First-principles data

- Cr1 W1 (space group Imma), (001) facet, 17.0 Å thin film: BLYP DOS within ~0.2 eV of EF 0.765 states/eV per atom